Simulation summary

MgCdSe<sub>2</sub> (#156); PET-OMAD-S (machine-learned potential); formation energy -0.9 eV per atom
Ge<sub>5</sub>SiN<sub>8</sub> (#166); PET-MAD-S 1.6 (machine-learned potential); formation energy -0.3 eV per atom